Computed values

crystal  symmetry  case  method  remark  VBM depth below vacuum [eV]  experiment
Na2UI6  R-3, rhombohedral  2D form, 2 ML  TASK  -  6.12  -
(11-20)-oriented RbLaSe2 surface  R-3m, rhombohedral  17.6 Å thick layer  optB88-vdW  -  4.20  -
BaBiBO4  C2/m  (110) surface, 9.5 Å film  r²SCAN+D3(BJ)-ATM  -  5.43  -
(100)-oriented SrCaSb surface  I4/mmm, tetragonal  9.7 Å thick layer  DFT (PBEsol)  -  2.65  -
(100)-oriented MgZn2S3 surface  Cmc21, orthorhombic  17.4 Å thick layer  PBEsol+U  -  6.55  -
BaV2F12  P1, triclinic  2D form, 1L  r²SCAN+D3(BJ)  -  10.43  -
CaHgO2  P63/mmc  (11-20) surface, 3.6 Å film  SOGGA  -  5.40  -
(110)-oriented Bi2SeO6 surface  Ccce, orthorhombic  5.3 Å thick layer  DFT (PBEsol)  -  6.37  -
(100)-oriented Ba2MgS2I2 surface  I4/mmm, tetragonal  9.9 Å thick layer  hybrid DFT (HSE06)  -  5.64  -
(010)-oriented Tl2PdHgCl6 surface  C2/m, monoclinic  10.2 Å thick layer  DFT (r2SCAN)  -  6.55  -
Mg2AuGaSe4  I-42m  (100) surface, 11.9 Å film  DFT (r2SCAN)  -  6.24  -
(100)-oriented AcHO2 surface  P21/m, monoclinic  13.0 Å thick layer  DFT (LDA)  -  4.73  -
In2Ga6Se7S  Cm, monoclinic  2D form, 2 ML  r²SCAN+D3(BJ)  doubtful  5.73  -
(11-20)-oriented Li2BaCaP2 surface  P-3m1, trigonal  4.4 Å thick layer  hybrid DFT (HSE06)  -  3.31  -
GaInAs2  Pmc21  (110) surface, 3.6 Å film  optB88-vdW  -  5.27  -
(11-20)-oriented WMo2AlN4 surface  P3m1, trigonal  5.9 Å thick layer  DFT (PBEsol)  -  4.00  -
(010)-oriented Tl4InI5 surface  Immm, orthorhombic  6.9 Å thick layer  DFT (PBEsol)  -  4.94  -
MoTe2  P-6m2, hexagonal  2D form, 1L  rVV10  -  5.01  MoTe2 (P63/mmc): ionisation energy 4.9 eV ((0001) face, photoemission)
(11-20)-oriented MgBeZnTe3 surface  P3m1, trigonal  6.4 Å thick layer  hybrid DFT (HSE06)  -  5.96  -
(010)-oriented InAlPSb surface  Cc, monoclinic  17.0 Å thick layer  SCAN  -  5.14  -
Pt2S3Se  P21/m, monoclinic  2D form, 1L  DFT (LDA)  -  6.38  -
(110)-oriented La2Ti2O7 surface  C2/m, monoclinic  17.3 Å thick layer  vdW-DF2  -  6.54  -
SbSeCl  -  S substituting for Se in a sheet, 1 in 10  DFT (r2SCAN)  -  6.19  -
GeTe2  -  (001) film, about 12 Å thick, with S for the outermost Te  optB86b-vdW  -  5.23  -
Ga2TeS  -  2D form  MS-PBEl  doubtful  4.83  -
(100)-oriented In3Al2N2P3 surface  Imm2, orthorhombic  3.8 Å thick layer  DFT (PBEsol)  -  5.13  -
(100)-oriented Na3AuO2 surface  P42/mnm, tetragonal  14.5 Å thick layer  DFT (r2SCAN)  -  3.65  -
In2Ga2S3Se  Cm  sheet, 2 layers  rev-vdW-DF2  doubtful  6.22  -
HfZr2S3Se3  Cm, monoclinic  2D form, 1L  rev-vdW-DF2  doubtful  5.93  -
(001)-oriented RbHgBr3 surface  C2/m, monoclinic  20.4 Å thick layer  hybrid DFT (HSE06)  -  7.08  -
(11-20)-oriented Rb2LiRhBr6 surface  P-3m1, trigonal  7.3 Å thick layer  DFT (r2SCAN)  -  6.02  -
PtSSe  P-3m1  sheet, 1 layer  BEEF-vdW  doubtful  6.72  -